DFT results

- aqueous [Ge(H$_3$SiO$_4$)$_2$(OH)$_4$]²⁻ ion, octahedral, singlet, ligand bound by 2 O, protonated at O ×6; ligand, in any protonation state: silicate: B3LYP-D4/C-PCM with 12 explicit outer waters average Ge–O bond distance to the ligand 1.929 Å, average Ge–O(hydroxide) bond length 1.910 Å, number of H-bonds donated to outer-shell waters 4, number of H-bonds accepted from outer-shell waters 8